compound & space group & system & functional & remark & result \\
\hline
RbScS2O8 & P-3 & neutral O vacancy (4-fold site), 36-atom cell, from the pure elements & r²SCAN+rVV10 & - & E$_{form}$ 2.70 eV \\
VIr6Rh & P4/mmm & Fe substituting for Ir (next to 8 Ir and 4 Rh), 1 in 24 & DFT-PBEsol & - & substitution energy 0.07 eV \\
Li4V4Os4Sn3Pb & P-43m & - & DFT (LDA) & doubtful: it includes the strain energy of another functional's geometry & ΔH$_{mix}$ relative to LiVOsSn (F-43m) and LiVOsPb (F-43m) 0.099 meV/atom \\
TiHfCN & P4mm, tetragonal & - & DFT-r2SCAN & - & density of electronic states g(E) within roughly 0.4 eV on either side of the Fermi level 0.278 states/eV per atom \\
Ca$_2$TiPt$_3$Si$_4$ & C222, orthorhombic & point defect Cu$_\text{Pt}$ (4-fold site), 1/9 substitution & HISS & - & density of electronic states g(E) within roughly 0.4 eV on either side of the Fermi level 0.321 states/eV per atom \\
TaPd$_5$Al$_4$ & P4/mmm, tetragonal & - & DFT-PBEsol & - & density of electronic states g(E) within roughly 0.2 eV on either side of the Fermi level 0.441 states/eV per atom \\
Ti$_3$CuZn$_2$ & P4/mmm, tetragonal & point defect Cu$_\text{Zn}^{0}$, relative to the pure elements, supercell of 24 atoms & DFT-PBEsol & - & E$_{form}$ 0.41 eV \\
Mg3Y3CuSi2 & P-62m & (10-10) surface, 12.4 Å film & DFT-HSE06 & - & density of electronic states g(E) within roughly 0.2 eV on either side of the Fermi level 0.404 states/eV per atom \\
Ni$_2$Zr$_3$Ge$_4$ & C2/m, monoclinic & - & PET-OMat-S (machine-learned potential) & - & bulk elastic modulus 138 GPa \\
In$_2$GaBP$_4$ & Pm, monoclinic & point defect Ge$_\text{P}$ (site 4 of 4), 1/16 substitution & DFT-PBEsol & - & substitution energy 0.29 eV \\
VPtGa & I4mm, tetragonal & (110) surface plane, 3.9 Å thick film & DFT-HSE06 & - & calculated E$_{gap}$ 0.00 eV \\
Ba$_2$Se$_3$ & P-1, triclinic & (010) surface plane, 14.7 Å thick film & DFT-HSE06 & - & surface energy σ 0.39 J/m^2 \\